When the intermediate in the aqueous cleavage of the Y-O bond of Y(OH)2(H2O)-OY(OH)2(H2O) (a cluster model of Y2O3) by H2O2 (keeping its O-O bond) (3 further explicit waters, etchant at 1 mol/L, a path on which the metal first binds the new group; at this point: with the bond whole and a new group other than water on the metal) is calculated with ωB97M-V/SMD//B3LYP-D4, the Wiberg bond index of the Y–O bond to the leaving group is 0.47, the IAO atomic charge at the Y centre is 1.38 e and the IAO charge q(O) of the leaving atom is -0.83 e.